DFT results

With r2SCAN, we obtain for monoclinic Sc2Ti2O7 [C2/m, monoclinic] (ε_[100] = -0.75%, uniaxial) (remark: doubtful) a CBM effective mass of 3.23 m_e. Calculations on monoclinic La3AlO6 [Pm, monoclinic] with vdW-DF (remark: doubtful) yield a CBM effective mass of 1.08 m_e.